[r²SCAN-D4//ωB97X-D3(BJ)] the gas-phase dissociation Mo(CO)2(PMe3) → Mo(CO)(PMe3) + CO (remark: not checked against measurements): bond dissociation energy at 0 K = 2.83 eV
[PBE0-D3(BJ)//ωB97X-D3(BJ)] gas-phase dissociation GeMe2(NMe2) → GeMe(NMe2) + CH3 (remark: not checked against measurements): bond dissociation energy at 0 K = 1.52 eV
[B2GP-PLYP-D3(BJ)//ωB97X-D3(BJ)] gas-phase dissociation SeCl(NMe2) → Se(NMe2) + Cl (remark: not checked against measurements): bond dissociation energy at 0 K = 2.48 eV
[r²SCAN-D4//ωB97X-D3(BJ)] the gas-phase dissociation MnMe → Mn + CH3 (remark: not checked against measurements; a ground state's spin is unsure): bond dissociation energy at 0 K = 1.66 eV
[B2GP-PLYP-D3(BJ)//ωB97X-D3(BJ)] gas-phase dissociation W(NtBu)(NMe2) → W(NMe2) + NtBu (remark: not checked against measurements; a ground state's spin is unsure): bond dissociation energy at 0 K = 5.57 eV
[ωB97M-V//ωB97X-D3(BJ)] gas-phase dissociation ZnEt2(PMe3) → ZnEt(PMe3) + C2H5 (remark: not checked against measurements): bond dissociation energy at 0 K = 2.87 eV
[B2GP-PLYP-D3(BJ)//ωB97X-D3(BJ)] gas-phase GaCl(NH3) fragmenting into Ga(NH3) and atomic chlorine (remark: not checked against measurements): bond dissociation energy at 0 K = 4.77 eV
[B2GP-PLYP-D3(BJ)//ωB97X-D3(BJ)] the gas-phase dissociation PbBr2 → PbBr + Br (remark: not checked against measurements): bond dissociation energy at 0 K = 2.93 eV
[ωB97M-V//ωB97X-D3(BJ)] the gas-phase dissociation TiMeCl → TiMe + Cl (remark: not checked against measurements): bond dissociation energy at 0 K = 4.98 eV
[CCSD(T)//ωB97X-D3(BJ)] the gas-phase dissociation GeCl3(NH2) → GeCl3 + NH2 (remark: not checked against measurements): bond dissociation energy at 0 K = 3.66 eV
[r²SCAN-D4//ωB97X-D3(BJ)] the gas-phase dissociation FeF(CO) → FeF + CO (remark: not checked against measurements; a ground state's spin is unsure): bond dissociation energy at 0 K = 1.86 eV
[B2GP-PLYP-D3(BJ)//ωB97X-D3(BJ)] gas-phase InF(NH2)2 fragmenting into In(NH2)2 and atomic fluorine (remark: not checked against measurements): bond dissociation energy at 0 K = 4.85 eV
[r²SCAN-D4//ωB97X-D3(BJ)] the gas-phase dissociation TeHBr → TeBr + H (remark: not checked against measurements): bond dissociation energy at 0 K = 2.49 eV
[r²SCAN-D4//ωB97X-D3(BJ)] gas-phase dissociation NHiPr → NiPr + H, parent molecule: isopropylaminyl radical (remark: not checked against measurements): bond dissociation energy at 0 K = 3.57 eV
[B2GP-PLYP-D3(BJ)//ωB97X-D3(BJ)] the gas-phase dissociation Zn(vinyl)2 → Zn(vinyl) + C2H3 (remark: not checked against measurements): bond dissociation energy at 0 K = 3.51 eV
[r²SCAN-D4//ωB97X-D3(BJ)] gas-phase dissociation SiH3(dmp) → SiH3 + dmp, dmp: 3-dimethylaminopropyl (remark: not checked against measurements): bond dissociation energy at 0 K = 3.31 eV
[B2GP-PLYP-D3(BJ)//ωB97X-D3(BJ)] gas-phase dissociation EtCHO → C2H5 + HCO, parent molecule: propanal (remark: not checked against measurements): bond dissociation energy at 0 K = 3.43 eV
[r²SCAN-D4//ωB97X-D3(BJ)] the gas-phase dissociation TiFCl2 → TiFCl + Cl (remark: not checked against measurements): bond dissociation energy at 0 K = 4.84 eV
[B2GP-PLYP-D3(BJ)//ωB97X-D3(BJ)] the gas-phase dissociation SiH2(NCO) → SiH2 + NCO (remark: not checked against measurements): bond dissociation energy at 0 K = 4.18 eV
[CCSD(T)//ωB97X-D3(BJ)] gas-phase dissociation ZnEt(NH2) → ZnEt + NH2 (remark: not checked against measurements): bond dissociation energy at 0 K = 3.69 eV
[B2GP-PLYP-D3(BJ)//ωB97X-D3(BJ)] gas-phase dissociation Si(iPr)4 → Si(iPr)3 + iPr (remark: not checked against measurements): bond dissociation energy at 0 K = 3.42 eV
[r²SCAN-D4//ωB97X-D3(BJ)] gas-phase BHI fragmenting into BH and atomic iodine (remark: not checked against measurements): bond dissociation energy at 0 K = 3.37 eV
[ωB97M-V//ωB97X-D3(BJ)] gas-phase SnOI2 fragmenting into SnI2 and atomic oxygen (remark: not checked against measurements): bond dissociation energy at 0 K = 2.45 eV
[CCSD(T)//ωB97X-D3(BJ)] gas-phase InH2(AsH3) fragmenting into InH(AsH3) and atomic hydrogen (remark: not checked against measurements): bond dissociation energy at 0 K = 1.48 eV